First-principles data

Compound, Symmetry, System, Theory, DOS near EF (about ±0.2 eV) [states/eV per atom]
WPb2, P6_222, "(0001) face, d_slab = 10.2 Å", DFT-LDA, 0.894